Simulation summary

Calculations on V substituting for Rh at the (111) coherent twin boundary in Rh (space group Fm3̄m) with DFT-r2SCAN (remark: this method missed its lab check) yield a change in the fault energy per 1% of sites (estimated for a dilute random solution) of -8.1 mJ/m².
With DFT-r2SCAN, we obtain for substitutional Sc solute on the Ru site at the (0001) deformation fault (I2) in Ru (space group P6₃/mmc) (remark: this method missed its lab check) a change in the fault energy per 1% of sites (estimated for a dilute random solution) of -30.3 mJ/m².
With DFT-r2SCAN, we obtain for manganese replacing platinum at the intrinsic stacking fault on the (111) plane in Pt (space group Fm3̄m) (remark: this method missed its lab check) a change in the fault energy per 1% of sites (estimated for a dilute random solution) of -4.3 mJ/m².
Calculations on Y on Ir's site at the coherent twin boundary on (111) in Ir (space group Fm-3m) with DFT-r2SCAN (remark: this method missed its lab check; the reference site may not be converged) yield a change in the fault energy per 1% of sites (estimated for a dilute random solution) of -10.5 mJ/m².